Within r²SCAN+rVV10, Y2CTe [R-3m] is found to have a density of 5.93 g/cm³, a cohesive energy of 5.83 eV/atom and a states at Fermi level of 0.085 per eV per atom.
Within HSEsol, SnTa2MoSe3S3 [P63] is found to have a theoretical least direct gap of 1.14 eV, a density of 7.07 g/cm³ and an energy above competing phases of 1 meV/atom.
Li4Au2InSn [R3m] was studied in r2SCAN, where its volume equals 17 Å³ per atom.
Measurements on CuO (monoclinic, C2/c) find a density of 6.45 g/cm³ (293 K). Within r²SCAN+U, copper monoxide (CuO) [C2/c] is found to have a density of 6.22 g/cm³ and an energy above competing phases of -153 meV/atom.
Si₂OS₃ [P3̄1m] was studied in HSE06+D3, where its volume equals 20 Å³ per atom.
Within r²SCANh, Rb2BaSnTe4 [P21/c] is found to have an energy of formation of -1.2 eV per atom.
Within r²SCAN+rVV10, Ag₂CdGeTe₄ [I4̄2m] (temperature: 300) (remark: without scattering by electrons) is found to have a lattice thermal conductivity in its best direction at 300 K by the Boltzmann equation in r2SCAN of 0.88 W/(m K), a mean lattice thermal conductivity with one isotope of each element at 300 K by the Boltzmann equation in r2SCAN of 0.81 W/(m K), a lattice thermal conductivity along a at 300 K by the Boltzmann equation in r2SCAN of 0.88 W/(m K), a lattice thermal conductivity along b at 300 K by the Boltzmann equation in r2SCAN of 0.88 W/(m K) and a lattice thermal conductivity along c at 300 K by the Boltzmann equation in r2SCAN of 0.64 W/(m K).
monoclinic CuNb2O6 [P21/c] was studied in r²SCAN+U, where its largest atomic moment equals 0.74 μB, its magnetisation equals 0.00 T and its lead of parallel spins over the best other order equals -2 meV per magnetic atom.